BaMg₂Ga₂N₄ (P4/m, tetragonal)
functional: an estimate of Ce³⁺'s light (r2SCAN+U ΔSCF and a learned potential's force constants)
estimated Stokes shift of Ce³⁺: 0.08 eV
estimated width of each of Ce³⁺'s two emission bands at 300 K: 114 meV

Ba₃PdZn₂ (Pnma, orthorhombic)
functional: r2SCAN
density: 5.06 g/cm³
energy above competing phases: 41 meV/atom
cohesive energy: 2.52 eV/atom
states at Fermi level: 0.83 per eV per atom